| Compound | Case | Theory | Remark | Result |
|---|---|---|---|---|
| a-In$_2$O$_3$ | O atom (bonded to 3 In; 2.54 Å from the defect) at an O vacancy holding two H (charge +2; as one H on metal and a hydroxyl; the missing O was bonded to 4 In; nearest metals In at 2.1 Å, In at 2.5 Å, In at 2.8 Å, In at 2.9 Å and In at 3.5 Å) | HSE06 on r2SCAN geometries | such values missed their lab check; a learned potential made the glass | ¹⁷O quadrupolar coupling constant C_Q 4.52 MHz |
| CH3CHCHN(CH3)CH3 adsorbed on Ni/Si-terminated NiSi(111) | - | detailed balance with unit sticking on rev-vdW-DF2 | this method missed its lab check on binding energies | lg(k$_{des}$/s⁻¹) at T = 200 °C -0.9; lg(k$_{des}$/s⁻¹) at T = 300 °C 2.7; lg(k$_{des}$/s⁻¹) at T = 400 °C 5.2 |
| (Ca, Hf) co-doped layered hexagonal AlN with 4.17% Ca and 4.17% Hf on the cation sites, layers held flat | stress-free, one quasi-random Al44Ca2Hf2N48 cell | GGA-PBEsol | not checked against measurements | a-axis lattice constant 3.349 Å; lattice parameter c 4.202 Å |
| gas-phase dissociative ionization e⁻ + BCl3(thf) → BCl2(thf)⁺ + Cl + 2 e⁻ | thf: tetrahydrofuran | PBE0-D3(BJ)//ωB97X-D3(BJ) | not checked against measurements | thermochemical onset at 0 K 9.82 eV |
| polar orthorhombic (Pca21) Hf$_{0.5}$Zr$_{0.5}$O$_2$ with Sr on 3.12% of the cation sites and compensating vacancies on 1.56% of the O sites | (111) film at +1% biaxial strain, one quasi-random Zr16Hf15SrO63 cell, single domain, axis 1 the long one and 3 along the polarization as counted from fluorite | r2SCAN+rVV10 | not checked against measurements | piezoelectric coefficient e$_{33}$ -1.37 C m⁻²; piezoelectric coefficient e$_{31}$ -1.70 C m⁻²; piezoelectric coefficient e$_{32}$ -1.73 C m⁻²; piezoelectric coefficient e$_{15}$ -0.30 C m⁻²; piezoelectric coefficient e$_{24}$ 0.61 C m⁻² |
| one Se atom on free-standing graphene with a six-atom hole (one ring) | where it lands | HSE06-D3(BJ) on r2SCAN+rVV10 geometries | - | size of the largest atomic moment that opposes the main one (in its PAW sphere) 0.57 μB; size of the largest atomic moment (in its PAW sphere) 0.57 μB |
| single Ta atom on S-deficient freestanding monolayer 1T-HfS$_2$, one S atom removed from the top surface | - | RPBE on r2SCAN+rVV10 geometries | the same calculation in r2SCAN+rVV10 missed its lab check | E$_b$ at the lowest-energy site, relative to the free atom (positive = bound) 5.15 eV; transition-state energy relative to the isolated atom, for passage through the sheet -2.52 eV; energy change from an adatom on the pristine sheet to the most stable site -0.48 eV; energy relative to an adatom on the pristine sheet at the transition state for passing through 2.16 eV |
| the gas-phase dissociative ionization e⁻ + InCl3(thf) → InCl3 + THF⁺ + 2 e⁻ | thf: tetrahydrofuran | PBE0-D3(BJ)//ωB97X-D3(BJ) | not checked against measurements | thermochemical onset at 0 K 10.16 eV |
| Sc-substituted AlN in the layered hexagonal phase, kept flat, with Sc at 41.7% cation-site occupancy | clamped to the wurtzite phase's (0001) plane at -3% biaxial strain, one quasi-random Al28Sc20N48 cell | r2SCAN+rVV10 | - | effective coordination number of Al 3.2; mean Al bond length 1.801 Å; effective coordination number of Sc 4.0; mean Sc bond length 1.998 Å; effective coordination number of N 3.2; mean N bond length 1.860 Å |
| gas-phase dissociative electron attachment e⁻ + ZnEt2(SMe2) → ZnEt(SMe2)⁻ (as loosely held pieces) + C2H5 | - | PBE0-D3(BJ)//ωB97X-D3(BJ) | not checked against measurements | thermochemical onset at 0 K 2.00 eV |
| otherwise hydrogen-terminated Si(001) 2x1 surface | reaction Si2H6(g) → SiH3* + SiH3* (dissociative adsorption; SiH3 goes to the Sb atom and SiH3 to the Si atom) at the two atoms of one dimer (bare Si and bare Sb), 2.36 nm² cell | HSE06-D3(BJ)//r2SCAN+rVV10 with a CCSD(T) cluster correction | not checked against measurements; other bonds change too; the surface rearranged as it relaxed | energy change on going from the separated reactants to the product -0.35 eV |
| self-trapped holes (a peroxide at charge +2) in amorphous In-Zn oxide (In:Zn = 1:3) | on atoms within a few Å of an O site at the top of the valence band, originally bonded to Zn at 1.93 Å, Zn at 1.96 Å, Zn at 1.97 Å, Zn at 2.01 Å, Fermi level at the conduction band minimum, against the perfect film | DD-PBE0 | a learned potential made the glass; not checked against measurements, and a related check on crystals missed; one site in one model | energy required to form the defect in charge state +2 3.47 eV |
| a-SiOₓ (x = 1.75, Si$_{40}$O$_{70}$ model) | reaction Si-O + HF → Si-F + H-O of one molecule with one Si-O bond, at one 1.62 Å bond picked as typical, with the attacked Si bonded to 4 O, and the leaving O to 2 Si at an angle of 135° to the bond | r2SCAN+rVV10 | not checked against measurements; the glass is a bond-switching model | relative energy ΔE of the reactant complex (free gas + empty glass = 0) -0.49 eV |
| La on the Hf sublattice at the 180° domain boundary on (010) in polar orthorhombic Hf$_{0.5}$Zr$_{0.5}$O$_2$ (Pca2_1, No. 29) | with the tetragonal pattern kept and the polar layers in register, cations ordered in planes that alternate along c, charge -1, defect at (0, 0, 0) of the non-polar parent's cell, one defect per 53 Å² of wall | PBEsol on r2SCAN+rVV10 geometries | not checked against measurements; the wall slides freely from some places; uncorrected for its images' field, which can attract the wall | E$_b$ to the domain wall (positive if attractive) 0.187 eV |
| Mo (110), bare | reaction MoO2Cl2 → MoO2Cl* + Cl* at a full inhibitor layer of 1,2,4-triazole (bound by triazole → C2H3N3*; 2.6 per nm²), 1.54 nm² cell | r2SCAN+rVV10 | - | min of the two reacting Mo-Cl distances at the TS 2.59 Å; transition-state Mo-Cl distance of the reacting pairs, longer of the two 3.42 Å |
| a-HfO$_2$ with 6.7 F/nm² | etch step *HfF4 + *O + HF(g) + HF(g) → *HfF4-F + *O-H + HF(g) (HF splitting its H-F bond over HfF4 and O, with a second HF as the proton's relay), at a site where one Hf atom starts bonded to O at 1.96, O at 2.03, O at 2.03, F at 2.16, F at 2.18, F at 2.25, F at 2.43 Å, 1.19 nm² cell | ωB97M-V//r2SCAN+rVV10 | not checked against measurements; one patch of a glass that a learned potential made; one site of one small amorphous model; other bonds change too; the product isn't quite the equation's; the surface is metastable, as it has a lower form | ΔE$_{rxn}$ (separated reactants → separated products) -1.17 eV; reaction energy from the separated reactants to the adsorbed products, before desorption -1.66 eV; energy change on desorption of the gaseous product 0.49 eV |
| NH$_2$- and NH-covered beta-phase Si$_3$N$_4$(0001) (6.0 and 6.0 per nm², respectively) | surface N atom (bonded to 2 Si, and to Hf of the adsorbate; 1.4 Å below the adsorbate-free surface's top heavy atom) beside the adsorbed product of the step Hf-N-H* + SiH2I2 → Hf-N-SiH2I* + HI (earlier: HfCl4 binds at N-H and loses Cl as HCl, then NH3 replaces the grafted group's Cl with NH2, releasing HCl (three times)), coverage 0.67 per nm² | HSE06 ΔSCF on r2SCAN+rVV10 geometries | its lab check passed, but had no case like this; the product may have lower forms | binding energy E$_b$ of the nitrogen 1s level with respect to the vacuum level of the surface without adsorbates (calibrated to one measured line) 399.63 eV; N 1s core-level shift with respect to the substrate line -0.81 eV |
| Ge(100)-(2×1), with one OH and one H on each dimer, and every OH on the same side of the row | band of the Ge-H stretch of GeH bonded to three Ge (3 modes per cell) at the reacting site before the step O-H* + HfCl4 → O-HfCl3* + HCl, 1.3 nm² cell | rev-vdW-DF2 | not checked against measurements | I$_{IR}$ per cell (E ⊥ surface) 58 km/mol |
| wet-etch step in which aqueous OH⁻ breaks the Si-N bond of the SiCN cluster model Si(OH)$_3$-NHSi(CH$_3$)$_3$ | 3 further explicit waters, etchant at 1 mol/L, associative path | ωB97M-V/SMD//B3LYP-D4 | this method missed its lab check; ωB97M-V's Si-N barriers are far below those from measured etch rates | gas-phase electronic component of the free-energy barrier at 25 °C 56.2 kJ mol⁻¹; implicit solvation term in ΔG‡ (25 °C) -1.1 kJ mol⁻¹; zero-point vibrational energy (ZPVE) contribution to the Gibbs energy of activation at 25 °C -4.2 kJ mol⁻¹; thermal enthalpy contribution to ΔG‡ at 25 °C -4.5 kJ mol⁻¹; contribution of the entropy of activation to ΔG‡ at 25 °C (−TΔS‡) 10.0 kJ mol⁻¹ |
| amorphous oxide of Ga and Zn in the atomic ratio 1:5 | Zn atom (bonded to 4 O at 1.90 to 2.04 Å), defect-free, quenched sample 1 | r2SCAN with semicore states | such values missed their lab check; a learned potential made the glass | ⁶⁷Zn NMR quadrupolar coupling parameter C_Q -20.4 MHz |
| WF6* + SiI3* -> WF5* + SiFI3* on Si-terminated tetragonal WSi2 (112) | - | optB88-vdW//rev-vdW-DF2 | the same calculation in rev-vdW-DF2 missed its lab check; DFT didn't follow the whole path; further bonds break past the saddle | activation energy E$_a$ (reference: reactants adsorbed separately) 0.85 eV |
| bare AlN (10$\bar{1}$0) substrate | surface Al atom (bonded to 3 N, and to C of the adsorbate; 0.1 Å below the adsorbate-free surface's top heavy atom) beside reacted SiMe3Cl (split into C3H9Si (on Al and N) and Cl (on Al)), coverage 1.08 per nm² | HSE06 ΔSCF on r2SCAN+rVV10 geometries | its lab check passed, but had no case like this; other products may be lower | Al 2p3/2 core-level shift with respect to the substrate line 0.68 eV |
| dissociative attachment process e + HNO → O + NH⁻ in the gas phase | - | PBE0-D3(BJ)//ωB97X-D3(BJ) | not checked against measurements | thermochemical onset at 0 K 4.69 eV |
| wurtzite GaN doped with 16.7% Y on the cation sites | (0001) film at -3% biaxial strain, one quasi-random Ga40Y8N48 cell | r2SCAN+rVV10 | this method missed its lab check | ε$_∞$,⊥ 5.63; extraordinary component of the high-frequency dielectric tensor, E ∥ c 5.91 |